First-principles data

[r²SCAN with HSE06 band edges] Al7BN8 in Cm, No. 8, Fe-for-Al substitution, ordered-alloy cell, site 4b, N coordination number 4, mean interatomic distance to these N atoms 1.90 Å (remark: less sure for a partly filled d or f shell; an unsure finite-size correction; the host's gap may be too narrow; this method missed its lab check): (3+/2+) charge transition level above the VBM = 0.52 eV, (3+/2+) charge transition level below the CBM = 4.56 eV
[PBEsol ΔSCF on r²SCAN+rVV10 geometries] pristine Cu(111), C atom (bonded to 3 H and C; one of 2 alike) of intact adsorbed ZnEt2, adsorbate coverage of 0.67 per nm² (remark: not checked against measurements; at best metastable, as a reacted form is lower): ΔBE (C 1s, adsorbate-free surface WF added) vs. C bonded to 3 H and C in DEZn gas = -1.44 eV
[r²SCAN on HSE06 geometries] HfZrO4 in Pc, No. 7, Sc-for-Hf substitution, polar orthorhombic phase, Hf and Zr in alternate (001) planes, charge +1, spin 1, about C1 symmetry, nucleus: O with 2 Hf at 2.02 to 2.23 Å and 1 Zr at 2.17 Å, 2.56 Å from the atom with the most spin (remark: a lower, rearranged state exists): e²qQ/h for ¹⁷O = 1.89 MHz, net spin within the atom's Voronoi cell = 0.116 electrons
[r²SCAN] hexagonal BN, complex of a Si-for-B substitution and an Al-for-B substitution, at the measured lattice, charge -1, atom: N with 1 B at 1.40 Å, 1 Si at 1.72 Å and 1 Al at 1.74 Å, 1.7 Å from the defect: ground-state Bader charge of N = -2.29 e, N Bader charge variation ΔQ with respect to the perfect lattice = -0.07 e
[LAK with a full core hole on r²SCAN geometries] In-Zn-O in the amorphous phase (In:Zn at. ratio 2:1), O atom (neighbours In at 2.08 Å (which has 5 O), In at 2.18 Å (5 O), In at 2.24 Å (6 O), In at 2.53 Å (6 O); 1.98 Å from the defect) at an O vacancy (charge +2; the missing O was bonded to 3 In; nearest metals In at 2.0 Å, In at 2.0 Å, In at 2.2 Å, In at 3.4 Å and In at 3.4 Å), broadened by 1 eV, energy scale aligned to the experimental peak of ZnO (remark: not checked against measurements; a learned potential made the glass): maximum cross-section σ_max of the 1st of 4 O K-edge absorption peaks = 1.06 Mb, O K-edge XAS intensity at the top of peak 2 of 4 (as a cross section) = 0.83 Mb, O K-edge absorption cross section at the 3rd of 4 peaks = 0.46 Mb, oxygen K-edge X-ray absorption cross section at peak 4 of 4 = 0.41 Mb
[r²SCAN] amorphous In-Ga-Zn oxide (In:Ga:Zn = 3:1:1), O atom (bonded to 4 In; 2.97 Å from the defect) at interstitial H (charge -1; as a hydroxyl; nearest metals Zn at 2.5 Å, In at 2.6 Å, In at 2.6 Å, Ga at 2.6 Å and In at 2.9 Å) (remark: not checked against measurements; a learned potential made the glass; metals trap two of the electrons, and in HSE06 such forms are almost never as stable as charge +1; includes a lasting rearrangement of the glass; without the cell's charged background, about 0.2 eV higher per unit of positive charge; with the core hole its sign may differ): initial-state O 1s core-level binding energy shift relative to the O average in the defect-free film = 0.06 eV, initial-state contribution to the O 1s binding energy shift, referenced to the same atom with no defect present = -0.06 eV
[r²SCAN] diamond-cubic Ge, complex of a substitutional Sn atom and a substitutional N atom, Cs-symmetric defect with net charge -1, using measured cell parameters (remark: the structure may be metastable in r2SCAN): average distance between the defect N and its 2 neighbouring Ge atoms in a supercell of 64 lattice sites sampled at a single k-point = 1.915 Å, net integrated spin magnetization = 0 μ_B
[r²SCAN] WN in Pm-3m, dissolved Ca, rich limits set by the pure elements or spontaneous vacancies, ignoring other compounds (remark: not checked against measurements): equilibrium Ea for interstitial diffusion from the ground-state site, W-rich = 6.62 eV, equilibrium Ea for interstitial diffusion from the ground-state site, N-rich = 6.62 eV
[HSE06 ΔSCF on r²SCAN+rVV10 geometries] HfO2(-111) (monoclinic, hydroxylated, 2.3 terminal OH nm⁻² + 2.3 bridging OH nm⁻²), N atom (in C6H19N3OTa; bonded to 2 C and Ta, and to Hf of the surface) of the adsorbed product of the step O-Ta(NMe2)4* + H2O → O-Ta(NMe2)3(OH)* + HNMe2 (earlier: Ta(NMe2)5 binds at O-H and loses NMe2 as HNMe2), adsorbate coverage of 0.76 per nm² (remark: its lab check passed, but had no case like this; the product may have lower forms): N 1s binding energy (referenced to the vacuum level of the adsorbate-free surface, calibrated to one measured line) = 403.35 eV
[r²SCAN] interstitial Cl in amorphous In-Ga-O with an In/Ga atomic ratio of 1/2, charge -1, as a chloride ion, with Cl bonded to In at 2.56 Å, In at 2.56 Å, In at 2.73 Å (remark: a learned potential made the glass): highest harmonic vibrational frequency of the defect atoms (host fixed) = 260 cm^-1, Bader charge of that Cl = -0.66 e
[HSE06 on r²SCAN geometries] In-Zn-O in the amorphous phase (In:Zn at. ratio 1:2), Zn atom (bonded to 4 O; 3.19 Å from the defect) at an O vacancy (charge +2; the missing O was bonded to 3 In and 1 Zn; nearest metals In at 2.2 Å, Zn at 2.2 Å, In at 2.5 Å, In at 2.5 Å and Zn at 3.2 Å) (remark: such values missed their lab check; a learned potential made the glass; includes a lasting rearrangement of the glass): nuclear quadrupole coupling constant C_Q of ⁶⁷Zn = -20.0 MHz
[RPBE on rescaled r²SCAN geometries] CuAl2 in I4/mcm, No. 140, interstitial C paired with Ru substituting for Cu, structure: θ phase, supercell size: 96 sites (remark: not checked against measurements): maximum binding energy among the configurations examined (attraction positive) = 0.127 eV
[CCSD(T)//ωB97X-D3(BJ)] the gas-phase ligand exchange Zr(CH3)2F2 + Al(CH3)3 → Zr(CH3)3F + Al(CH3)2F (remark: not checked against measurements): 298 K reaction enthalpy = 30.6 kJ mol⁻¹
[r²SCAN] B1 TaC, interstitial He diffusion, path: the lowest for long-range travel (remark: not checked against measurements): Em = 0.64 eV, ΔVm (> 0 if the migration barrier rises under compression) = 2.0 Å³, rate of change of the diffusion barrier with equibiaxial tensile strain in the (001) plane, lowest value over orientations = -271 meV/%, strain derivative of the migration barrier for biaxial strain in the (001) plane (tensile positive), maximum over orientations = 34 meV/%, minimum strain derivative of the migration barrier over orientations, uniaxial stress along [100] (tensile strain positive) = -115 meV/%, maximum strain derivative of the migration barrier over orientations, uniaxial stress along [100] (tensile strain positive) = 143 meV/%
[optB88-vdW//rev-vdW-DF2] bond-breaking step CH3CH(CH3)OH* → CH3CH(CH2)OH* + hydrogen adatom on molybdenum (110) with a preadsorbed N(CH3)2 density of 4.5 nm⁻², cell cross-section 1.12 nm^2 (remark: the same calculation in rev-vdW-DF2 missed its lab check on clean surfaces' barriers; the layer rearranges into a higher form than its reference, and a lower one may exist): intrinsic activation energy of the surface step, from the adsorbed reactant = 1.07 eV, transition-state energy relative to the gas-phase reactant = 0.62 eV
[LDA on r²SCAN+rVV10 geometries] unsupported 6-cation-layer slab model of the rutile (P42/mnm) TiO2 (110) surface, 2×1 lateral cell (38 Å²), no adsorbates, 1 substitutional Ce at Ti sites, dopants in the subsurface cation layer (remark: the same calculation in r2SCAN+rVV10 missed its lab check): E_seg of Ce from mid-film, negative = favorable = -0.070 eV per Ce
[r²SCAN] Ti in P6_3/mmc, No. 194, Os diffusion by exchange with a vacancy, on the Ti sublattice, in a pair with one Ti vacancy: m_Os at the TS = 0 μ_B, relaxation volume ΔV_rel at the transition state = -14.1 Å³, closest Os-Ti contact in the saddle-point configuration = 2.34 Å
[r²SCAN with HSE06 band edges] Aurivillius-phase SrBi2Ta2O9 in Cmc21, Cu on Bi's site (remark: this method missed its lab check on levels): ZPL energy for electron capture by the 0 charge state = 2.16 eV, relaxation energy for electron capture in charge state 0 = 0.96 eV, average phonon energy ⟨ħω⟩ for electron trapping at a defect of charge 0 = 62 meV, lower bound on the electron–phonon coupling strength (Huang–Rhys S) for electron capture at defect charge 0 = 15.5, classical NMP barrier (e⁻ capture, initial charge state 0) = 0.37 eV, emission FWHM at 300 K for electron capture in charge state 0 = 0.63 eV
[r²SCAN+rVV10] bilayer of α-In2Se3-type Al2Te3 (fourfold side down) in AbBcA AbBcA stacking, stacking sequence read from the bottom up, capital letters denote anions (remark: not checked against measurements; rough, as the gap is nearly or fully closed): E − E(AbBcA BcCaB) = 85.79 meV per unit cell, interlayer gap Δz between the interfacial atomic planes = 4.312 Å, potential step (top vacuum minus bottom vacuum) = -2515.2 mV
[HSE] zinc-blende GaP in F-43m, Ag on Ga's site (remark: this charge state isn't settled): shortest Ag–P bond length, q = +1 = 2.41 Å, Δr(Ag) from the lattice site, q = +1 = 0.04 Å, shortest Ag–P bond length, q = 0 = 2.41 Å, Δr(Ag) from the lattice site, q = 0 = 0.06 Å, shortest Ag–P bond length, q = -2 = 2.39 Å, Δr(Ag) from the lattice site, q = -2 = 0.04 Å
[LAK on r²SCAN geometries] amorphous Ga2O3, Ga atom (bonded to 5 O; to 4 O without the defect; 3.79 Å from the defect) at an O vacancy with one H 3.0 Å away (charge -1; as H on metal; the missing O was bonded to 3 Ga; the metals nearest to the vacant site are Ga at 1.5 Å, Ga at 1.8 Å, Ga at 2.3 Å, Ga at 3.2 Å and Ga at 3.5 Å) (remark: such values missed their lab check; a learned potential made the glass; metals trap two of the electrons): ⁷¹Ga quadrupolar coupling constant C_Q = 16.5 MHz
[PBEsol ΔSCF on r²SCAN+rVV10 geometries] hydroxylated α-Al2O3(0001), with 15.3 bridging OH per nm², N atom (bonded to 2 C and In; accepting an H bond from O; one of 3 alike) of intact adsorbed In(NMe2)3, coverage 0.73 per nm² (remark: not checked against measurements): core-level N 1s binding-energy shift (relative to N bonded to 2 C and In in gaseous In(NMe2)3) = -0.93 eV
[r²SCAN] amorphous In-Ga-Zn oxide (In:Ga:Zn = 2:3:1), O atom (bonded to 3 Ga at 1.84 to 1.95 Å), defect-free, quenched sample 6 (remark: such values missed their lab check; a learned potential made the glass): nuclear quadrupole coupling constant C_Q of ¹⁷O = 6.30 MHz, asymmetry parameter η of the electric field gradient tensor = 0.14
[HISS] 4H-SiC, complex of a vacant Si site and a P-for-Si substitution, h and k Si sites, moment 3 μB for q = 0 and 2 μB for q = -1, metastable structure for q = 0 (remark: such values missed their lab check): lattice relaxation energy in charge state 0, starting from the relaxed structure of charge state -1 = 0.41 eV, Huang–Rhys factor S for relaxation in charge state 0 from the geometry of charge state -1 = 6.0, effective harmonic phonon energy of the q = 0 potential energy curve in the 0/-1 configuration coordinate diagram = 61 meV, lattice relaxation energy in charge state -1, starting from the relaxed structure of charge state 0 = 0.35 eV, Huang–Rhys factor S for relaxation in charge state -1 from the geometry of charge state 0 = 5.1, effective harmonic phonon energy of the q = -1 potential energy curve in the 0/-1 configuration coordinate diagram = 60 meV